Compound & Space group & Functional & Result \\
\hline
AlPoAt & #14 & r2SCAN+rVV10 & aluminum electric field gradient (V_zz) -0.58 ×10²¹ V/m²; quadrupole asymmetry parameter for aluminum 0.81; magnitude of e²qQ/h at the Al site 2.05 MHz; highest ν_NQR(Al) 0.558 MHz; polonium electric field gradient (V_zz) -25.5 ×10²¹ V/m²; quadrupole asymmetry parameter for polonium 0.66 \\
Pt6CoV2 & #69 & r²SCAN & logarithmic volume derivative of the magnetic moment 1.70; bulk modulus of elasticity 235 GPa \\